Computed values

CsNaTiO3 (space group Cmcm), H-for-O substitution (H_O) (6-fold site), site fraction 1/18 | TM (remark: doubtful: it includes the strain energy of another functional's geometry) | energy of substitution 5.24 eV
VCo3 (space group Pm-3m), Ga-for-Co substitution (Ga_Co), site fraction 1/24 | r2SCAN+rVV10 | energy of substitution -0.42 eV
Zr2NiZn3 (space group P63/mmc), Ta substituting for Zr, 1 in 12 | r²SCAN | energy of substitution 0.91 eV
Y5Sc4In4 (space group P-1), Zr-for-Sc substitution (Zr_Sc), site fraction 1/8 | r²SCAN | energy of substitution 0.26 eV
In6Se5S (space group P3m1), Cl-for-S substitution (Cl_S), site fraction 1/4 | rVV10 | energy of substitution 0.35 eV
HfZrAsP (space group P-3m1), Ta substituting for Hf, 1 in 8 | HSE | energy of substitution 1.42 eV
YZn2Al2 (space group I4/mmm), Ga-for-Al substitution (Ga_Al), site fraction 1/10 | PET-OMAD-S (machine-learned potential) | energy of substitution -0.09 eV
Nb2MoRu4Ag (space group P4/mmm), Pd-for-Ag substitution (Pd_Ag), site fraction 1/4 | PET-OMAD-S (machine-learned potential) | energy of substitution -0.78 eV